Simulation summary

| Formula | Case | Method | E_vac − E_CBM [eV] | observed |
|---|---|---|---|---|
| indium(III) antimonide(1 1 0) surface | 18.8 Å thin film | DFT-PBE | 4.24 | electron affinity = 4.59 eV (single crystal, (110) face, photoelectric threshold minus gap) |